Computed values

Formula	Symmetry	Method	Calculated direct gap Eg,dir [eV]
strontium zirconate	R3c	r2SCANh	5.220